First-principles data

Task: estimate the DFT-HSE06 result for orthorhombic TiSi3C4 [#38].
Answer: computed band gap 2.38 eV

Task: estimate the DFT-r2SCAN result for V2NbIr3 [P4/mmm].
Answer: computed band gap 0.00 eV

Q: What does HSE06@PBE give for orthorhombic CdZnSnO4 [#51]?
A: The computed band gap is 2.11 eV.

Task: estimate the DFT-HSE06 result for orthorhombic Ga2Al3PAs4 [#44] (fixed In2Al3PAs4 cell).
Answer: computed band gap 1.63 eV